Calculated properties

rev-vdW-DF2 predicts that H2 adsorbed on Rh(111) with an Cl precoverage of 4.0 nm⁻² (cell cross-section 1.01 nm^2) has a d_min(H–Rh), adsorbate H to surface Rh of 1.70 Å and an adsorbate H–H bond length of 0.91 Å.